Computed values

Formula & Space group & Case & Method & Remark & Result \\
\hline
AuCl & I4$_1$/amd & $\mathrm{O_{Cl}}$ center & DD-RSH-CAM & - & (0/-1) defect level above the top of the valence band 1.82 eV; (0/-1) defect level below the bottom of the conduction band 1.21 eV \\
CoSr$_2$N$_2$(110) & I4/mmm & terminated by CoSr2N2 over CoSr2N2 & r2SCAN & - & surface relaxation Δz of the outer Sr atoms (relative to the slab center, outward positive) -0.04 Å; surface relaxation Δz of the outer N atoms (relative to the slab center, outward positive) -0.09 Å; surface relaxation Δz of the outer Co atoms (relative to the slab center, outward positive) 0.05 Å \\
Ca$_3$PI$_3$(310) & I4$_1$32 & terminated by a half-occupied layer of I over Ca, from the bulk band edges & r2SCAN+rVV10 & - & conduction band minimum below the vacuum level 2.8 eV \\
chalcopyrite GaInP$_2$ & - & $\mathrm{P_{Ga}}$ center & r2SCAN with HSE06 band edges & - & (+2/+1) defect level above the top of the valence band 1.05 eV; (+2/+1) defect level below the bottom of the conduction band 0.91 eV; (+1/0) defect level above the top of the valence band 1.11 eV; (+1/0) defect level below the bottom of the conduction band 0.85 eV; (0/-1) defect level above the top of the valence band 1.92 eV; (0/-1) defect level below the bottom of the conduction band 0.05 eV \\
VTl$_3$Se$_4$(100) & I$\bar{4}$3m & terminated by 2 Se over Tl$_3$V & r2SCAN+rVV10 & - & surface formation energy 0.3 J/m² \\
ZnCu$_2$GeTe$_3$S & Cm & $\mathrm{H_{i}}$ center, growth conditions most conducive to defect formation & r2SCAN+rVV10 with HSE06 band edges & - & defect formation energy at the valence band maximum (q = +1) 1.45 eV; defect formation energy at the valence band maximum (q = 0) 1.91 eV; defect formation energy at the valence band maximum (q = -1) 2.64 eV \\
AgBaAs & P6$_3$/mmc & neutral $\mathrm{V_{Ba}}$ center, Ba-rich chemical potentials & r2SCAN+rVV10 & - & formation energy 3.7 eV \\
Sr$_2$Ge$_3$O$_8$ & C2/m & $\mathrm{V_{Ge}}$ center, 4h site at (0, 0.26, 0.5) & r2SCAN with HSE06 band edges & - & number of unpaired spins in charge state -4 0.00 \\
tapiolite Ta$_2$FeO$_6$(001) & - & terminated by a half-occupied layer of FeO$_2$ over Ta, from the bulk band edges & r2SCAN+U & - & conduction band minimum below the vacuum level 3.6 eV \\
β-Si$_3$N$_4$ & - & $\mathrm{P_{Si}}$-$\mathrm{B_{Si}}$ pair & HSE06 & - & binding energy E$_b$ (E$_F$ at the VBM, energy cost of separating the pair) 0.21 eV; binding energy E$_b$ (E$_F$ at midgap, energy cost of separating the pair) 0.71 eV; binding energy E$_b$ (neutral pair from neutral constituents, energy cost of separating the pair) 4.63 eV \\
In$_2$Y$_4$O(10$\bar{1}$) & P2$_1$/m & terminated by O over Y & r2SCAN & - & mean in-plane tensile surface stress 1.1 N/m \\
IrTe$_6$Br$_3$ & R$\bar{3}$c & $\mathrm{O_{Br}}$ center & HSE06 & further charges may be stable & (0/-1) defect level above the top of the valence band 0.45 eV; (0/-1) defect level below the bottom of the conduction band 1.22 eV \\